Computed values

[vdW-DF2] (101) Ga1 Ge1 Nb4 surface (P4/mcc), thickness t = 4.0 Å: calculated band gap = 0.00 eV
[r2SCAN+rVV10] Cr1 Mo2 N2 Ta1 (P4mm): density of states within about 0.4 eV of the Fermi level = 0.367 states/eV per atom, spin polarisation near the Fermi level = 18.12 %, largest spin moment on one atom = 2.362 μB